Computed values

At the ωB97M-V//ωB97X-D3(BJ) level, the gas-phase dissociation AlMeBr⁺ → AlBr + CH3⁺ (remark: not checked against measurements) shows a dissociation energy at 0 K of 4.35 eV.
At the transition-state theory on r2SCAN+rVV10 level, the reaction O-H* + Ru(EtCp)(dmpd) → O-Ru(EtCp)* + Hdmpd (Ru(EtCp)(dmpd) = (2,4-dimethylpentadienyl)(ethylcyclopentadienyl)ruthenium) at a full inhibitor layer of bis(dimethylamino)dimethylsilane (bound by SiMe2(NMe2)2 + H* → SiC4H12N* + C2H7N; 2.1 per nm²), less one molecule per cell, on amorphous SiO2 with 4.1 OH per 100 Å² of surface (1.45 nm² surface unit cell, gas-phase pressure of 10 Pa) (remark: not checked against measurements; one patch of a glass that a learned potential made; the reference layer relaxed to a lower form; the slab has a lower form; with estimated vibrations) shows a Arrhenius activation energy of desorption of the gaseous product (250 °C) of 0.94 eV, a log10 of the prefactor of desorption of the gaseous product in s⁻¹ (250 °C) of 19.6 and a log10 of the rate constant of desorption of the gaseous product in s⁻¹ (250 °C) of 10.5.
At the ωB97M-V//ωB97X-D3(BJ) level, gaseous Cu(OiPr) (name: isopropoxocopper) shows a Cu 4s share of the extra electron's orbital in the relaxed anion of 70 %, a O 2p share of the extra electron's orbital in the relaxed anion of 8 %, a Cu 3d share of the extra electron's orbital in the relaxed anion of 4 %, a share of the extra electron's orbital in the relaxed anion that lies outside the free atoms' occupied shells of 15 % and a root-mean-square radius of the extra electron's orbital in the relaxed anion of 2.2 Å.
According to PBEsol on r2SCAN geometries, vacancy-mediated migration of Zn in HfN (space group Fm-3m) (substitutional on the N site, paired with V_N) (remark: not checked against measurements) has a solute-vacancy binding energy (positive if they attract) of 0.24 eV.
According to r2SCAN+rVV10, regular Hf-O bonding site near the all-amorphous interface of HfO2 on InGaZnO4 (2.3 Å into the amorphous HfO2 from interface 1, total charge 0, reaction: Hf-O + H2 → Hf-H + H-O) (remark: one path at one site in one model; not checked against measurements) has a forward barrier of 0.37 eV, a reverse barrier of 0.34 eV and a reaction energy (final less initial state) of 0.03 eV.
At the r2SCAN-D4/SMD//B3LYP-D4 level, the aqueous cleavage of the Zn-O bond of Zn(OH)(H2O)2-OZn(OH)(H2O)2 (a cluster model of an oxide of In, Ga, Zn or Sn, such as IGZO or ITO) by Cl⁻ (microsolvated by 3 extra waters, 1 mol/L etchant, metal binds the entering ligand first) (remark: this method missed its lab check; the metal has fewer neighbors than in many solids, so may react far more easily than its film; the metal may hold too few waters; ωB97M-V's barriers on metals are below measured ones; forms with a further bridge, which can be much lower, were left out) shows a Gibbs energy barrier at 25 °C (largest rise from the reactants or any minimum reached first) of 34.2 kJ/mol and a log10 of the Eyring rate per bond in s⁻¹ (25 °C, 1 mol/L of etchant) of 6.8.
According to ωB97M-V//PBE0-D3(BJ), the gas-phase reaction In(NiPr2)3 → In(NiPr2)2 + NiPr2 (remark: not checked against measurements) has a bond dissociation enthalpy at 298 K of 231.5 kJ/mol, a Gibbs energy of reaction at 298 K and 1 bar of 167 kJ/mol, a Gibbs energy of reaction at 500 K and 1 bar of 122 kJ/mol and a Gibbs energy of reaction at 700 K and 1 bar of 77 kJ/mol.
According to PBE0-D3(BJ)//ωB97X-D3(BJ), the Cl⁻ + WFCl⁺ ion-pair channel of gas-phase WFCl2 under electron impact (remark: not checked against measurements) has a thermochemical threshold energy at 0 K of 9.01 eV.
According to LAK on r2SCAN geometries, an O atom (bonded to 1 In and 3 Zn; 3.53 Å from the defect) at an O vacancy (charge +2; the missing O was bonded to 2 In, 1 Ga and 1 Zn; nearest metals In at 2.0 Å, Zn at 2.1 Å, Ga at 2.3 Å, In at 2.8 Å and In at 2.8 Å) in amorphous InGaZnO4 (cooled at 3 K/ps) (remark: such values missed their lab check; a learned potential made the glass; includes a lasting rearrangement of the glass) has a quadrupole coupling C_Q of ¹⁷O of -2.56 MHz.
At the harmonic transition-state theory on rev-vdW-DF2 level, NH2* + O* → NH* + OH* on Al3Sc(111) (Al/Sc termination) (remark: this method missed its lab check on barriers) shows a log10 of the forward rate constant in s⁻¹ (200 °C, per site at unit coverages) of 3.4, a log10 of the forward rate constant in s⁻¹ (300 °C, per site at unit coverages) of 5.0, a log10 of the forward rate constant in s⁻¹ (400 °C, per site at unit coverages) of 6.2 and a log10 of the backward rate constant in s⁻¹ (300 °C, per site at unit coverages) of 9.2.
At the r2SCAN+rVV10 level, HNEtMe adsorbed on hydroxylated monoclinic ZrO2(-111), with 4.5 bridging OH per nm² (molecular adsorbate, areal density 0.75 nm⁻²) shows a shortest bond from adsorbate N to surface Zr of 2.45 Å, a largest change in C-N bond length on adsorption of 0.023 Å and a largest change in C-H bond length on adsorption of -0.013 Å.
According to r²SCAN, P_Si in β-N4Si3 (space group P63/m) (total magnetic moment 0 μB for q = -1 and 1 μB for q = -2) (remark: it has rearranged away from the named sites; one charge is never the lowest (negative U); such values missed their lab check) has a relaxation energy (charge -1, from the geometry of charge -2) of 1.97 eV, a Huang Rhys factor (charge -1, from the geometry of charge -2) of 28, an effective phonon energy (charge -1, along the -1/-2 configuration coordinate) of 67 meV, an effective phonon energy (charge -2, along the -1/-2 configuration coordinate) of 38 meV and an emission width at 0 K (hole capture at charge -2) of 0.64 eV.
According to scalar-relativistic Hartree-Fock, a neutral Sb atom interacting with a neutral Cs atom in vacuum (energy: CM frame, scattering: classical, potential: repulsive part, state: lowest found) (remark: not checked against measurements) has a momentum-transfer cross section (at 100 eV) of 6.41 Å², a momentum-transfer cross section (at 300 eV) of 3.94 Å², a momentum-transfer cross section (at 1000 eV) of 2.18 Å² and a momentum-transfer cross section (at 3000 eV) of 1.15 Å².
At the r2SCAN-D4//ωB97X-D3(BJ) level, the association complex formed by AlF3 and Al(CH3)3 in the gas phase before they exchange ligands to yield Al(CH3)F2 and Al(CH3)2F (spin singlet) (remark: not checked against measurements) shows an enthalpy at 298 K relative to the separated reactants of -70.7 kJ/mol.
According to TASK on r2SCAN+rVV10 geometries, tetragonal-phase (P4mm) PbZr0.5Ti0.5O3(001) with NbO2-terminated SrNbO3(001) top and bottom contacts shorted together (17 cation planes thick, ending in PbO, ordered alloy, cubic perovskite SrNbO3 strained to fit the film, abrupt single-domain model) (remark: not checked against measurements; sensitive to spin; carriers spilled into the film in r2SCAN+rVV10, so barriers and fields reflect a pinned band edge, not the interface) has an out-of-plane electric field in the film (negative if it opposes the polarization) of -1.8 MV/cm.
At the binary-encounter-Bethe (BEB) theory on Hartree-Fock orbitals with an ωB97M-V threshold level, gaseous RuBr(CO)4 (name: bromotetracarbonylruthenium) (remark: not checked against measurements; Hartree-Fock's electronic state may differ from DFT's) shows a total electron-impact ionization cross section at 8 eV of 0.0168 Å², a total electron-impact ionization cross section at 10 eV of 0.233 Å², a total electron-impact ionization cross section at 12 eV of 1.08 Å², a total electron-impact ionization cross section at 15 eV of 2.83 Å², a total electron-impact ionization cross section at 20 eV of 5.66 Å² and a total electron-impact ionization cross section at 30 eV of 11.2 Å².
At the RPBE level, a Si DB (back bonds: 2 Ge, 1 Si) near the HfO2/SiO2/Si0.75Ge0.25(001) interface (Si0.75Ge0.25 pseudomorphic to Si) (0.6 Å into the Si0.75Ge0.25 from interface 4, the lower (001) face of Si0.75Ge0.25 against SiO2, total charge 0, reaction: Si-H → bare Si + H in a nearby bond) (remark: one path at one site in one model; the same calculation in HSE06 missed its lab check) shows a forward barrier of 2.29 eV, a reverse barrier of 0.76 eV and a reaction energy (final less initial state) of 1.54 eV.
At the PBE0-D3(BJ)//ωB97X-D3(BJ) level, SiH2Cl⁺ formation from gas-phase SiH2ClBr (e⁻ + SiH2ClBr → SiH2Cl⁺ + Br + 2e⁻) (remark: not checked against measurements) shows a thermochemical threshold energy at 0 K of 11.89 eV.
According to LAK on r2SCAN geometries, an O atom (bonded to 4 In; to 3 In without the defect; 3.97 Å from the defect) at interstitial H (charge -1; as a hydroxyl; nearest metals In at 2.6 Å, In at 2.7 Å, In at 2.8 Å, In at 2.8 Å and In at 3.1 Å) in a-In2O3 (remark: such values missed their lab check; a learned potential made the glass; it may ionize in a larger cell; metals trap two of the electrons, and in HSE06 such forms are almost never as stable as charge +1; includes a lasting rearrangement of the glass) has a quadrupole coupling C_Q of ¹⁷O of 1.25 MHz.
According to r2SCAN + T-matrix and Boltzmann transport, Y on Al's site in wurtzite AlN (space group P63mc) (neutral, 1e20 defects/cm³, averaged over directions) (remark: this method missed its lab check) has a lattice thermal conductivity at 300 K (with only the defect's mass change) of 165 W/(m K) and a lattice thermal conductivity at 300 K (with only the defect's force-constant change) of 181 W/(m K).
According to PBE0-D3(BJ), the gas-phase reaction GeMe4 + H2S → GeMe3(SH) + CH4 (remark: not checked against measurements; the barrier from the reactants' complex may be much higher) has an activation enthalpy at 298 K (one step, from separated reactants) of 187.7 kJ/mol and an activation entropy at 298 K and 1 bar (one step, from separated reactants) of -133 J/(mol K).
According to r2SCAN+rVV10, the reaction Si-O + H2O → Si-OH + H-O of one molecule with one Si-O bond in Zn2SiO4 (amorphous) (at one typical 1.66 Å bond of the attacked SiO4 unit, leaving O shared by 2 Si and 1 Zn, its other bonds at 120° and 121° to this one) (remark: not checked against measurements; a learned potential made the glass; other bonds change too; the search is unsure in glasses with a metal; includes a lasting rearrangement of the glass) has an energy of the molecule beside the bond before it reacts (relative to the free gas and the empty glass) of -0.17 eV.
At the r2SCAN-D4//ωB97X-D3(BJ) level, the process e⁻ + Re(OH)4 → Re(OH)3⁻ + OH (DEA, gas phase) (remark: not checked against measurements) shows a thermochemical threshold energy at 0 K of 2.99 eV.
At the B2GP-PLYP-D3(BJ)//ωB97X-D3(BJ) level, Ta(NH2)⁺ formation from gas-phase TaF(NH2) (e⁻ + TaF(NH2) → Ta(NH2)⁺ + F + 2e⁻) (remark: not checked against measurements; a ground state's spin is unsure; spin-contaminated) shows a thermochemical threshold energy at 0 K of 13.42 eV.